Calculated properties

tetragonal TiVMnCo [P4mm] was studied in PET-OMat-S (machine-learned potential), where its Hill-averaged shear modulus G_H equals 78.30 GPa, its E_Hill equals 205.9 GPa, its elastic modulus C11 equals 316.7 GPa, its elastic modulus C12 equals 122.5 GPa, its elastic modulus C13 equals 124.7 GPa and its elastic modulus C33 equals 291.5 GPa.
Within SevenNet-l3i5 (machine-learned potential), monoclinic LaScNb2O8 [Cm] is found to have a Hill-averaged shear modulus G_H of 43.81 GPa, an E_Hill of 111.0 GPa, a highest Gamma-point phonon wavenumber of the calculated cell of 883.5 cm^-1, an isotropic Poisson ratio (VRH) of 0.267, an isotropic aggregate V_P of 5.316 km/s and a polycrystalline shear wave velocity of 2.997 km/s.